## AuVSe2 (P63/mmc)
r2SCAN results
unsigned on-site spin magnetic moment (V, w/ SOC): 1.52 μB

## Co1 Gd4 I5 (P-1, triclinic)
r2SCAN+rVV10 results
unsigned on-site spin magnetic moment (Gd, w/ SOC): 7.08 μB
unsigned on-site spin magnetic moment (Co, w/ SOC): 1.09 μB

## Cu2 Hg1 O3 (Pmmn, orthorhombic)
r2SCAN results
unsigned on-site spin magnetic moment (Cu, w/ SOC): 0.52 μB

## Na4 S8 U3 (R-3m, rhombohedral)
r2SCAN+rVV10 results
unsigned on-site spin magnetic moment (U, w/ SOC): 1.79 μB
net spin magnetic moment including spin–orbit interaction: 5.67 μB per formula unit

## Bi1 Fe2 O8 Pa1 (I-4m2, tetragonal)
r2SCAN+U results
unsigned on-site spin magnetic moment (Fe, w/ SOC): 3.69 μB

## K3TlNp2O9 (P-3m1)
r2SCAN results
unsigned on-site spin magnetic moment (Np, w/ SOC): 0.95 μB

## Ag6ThF12 (R-3)
r2SCAN results
unsigned on-site spin magnetic moment (Ag, w/ SOC): 0.21 μB
net spin magnetic moment including spin–orbit interaction: 1.94 μB per formula unit

## F6 Pu1 Rb3 (C2, monoclinic)
r2SCAN+U results
unsigned on-site spin magnetic moment (Pu, w/ SOC): 4.22 μB
net spin magnetic moment including spin–orbit interaction: 4.86 μB per formula unit

## Np1 O3 Ra1 (Imma, orthorhombic)
r2SCAN results
unsigned on-site spin magnetic moment (Np, w/ SOC): 2.44 μB

## Cr1 Hf6 Sb2 (P-62m, hexagonal)
r2SCAN results
unsigned on-site spin magnetic moment (Cr, w/ SOC): 2.31 μB
net spin magnetic moment including spin–orbit interaction: 2.58 μB per formula unit

## Li2CuHgCl6 (P1)
r2SCAN results
unsigned on-site spin magnetic moment (Cu, w/ SOC): 0.57 μB

## CuMnIrS4 (Imma)
r2SCAN results
unsigned on-site spin magnetic moment (Mn, w/ SOC): 3.27 μB
net spin magnetic moment including spin–orbit interaction: 3.06 μB per formula unit